First-principles data

r2SCAN+rVV10 on rescaled rev-vdW-DF2 geometries run on atomic H overlayer on NiAl(100) with Al termination, θ_H = 10.6 atoms/nm² (remark: the same calculation in rev-vdW-DF2 missed its lab check on pure metals; the clean slab may be magnetic) finished: mean adsorption energy of H per atom, gas-phase ½ H₂ reference, negative if exothermic = -0.33 eV